Computed values

At the DFT-r2SCAN level, an O atom (bonded to 1 In, 1 Ga and 1 Zn; 2.71 Å from the defect) at an O vacancy holding one H (charge -1; as H on metal; the missing O was bonded to 1 In and 2 Ga; nearest metals Ga at 1.6 Å, In at 1.6 Å, Ga at 2.2 Å, In at 3.1 Å and Ga at 3.6 Å) in melt-quenched amorphous InGaZnO4 (quench rate 3 K/ps) (remark: such values missed their lab check; a learned potential made the glass; metals trap two of the electrons, and in HSE06 such forms are almost never as stable as charge +1) shows an oxygen-17 quadrupolar coupling C_Q of 4.31 MHz and an electric-field-gradient (EFG) asymmetry η of 0.26.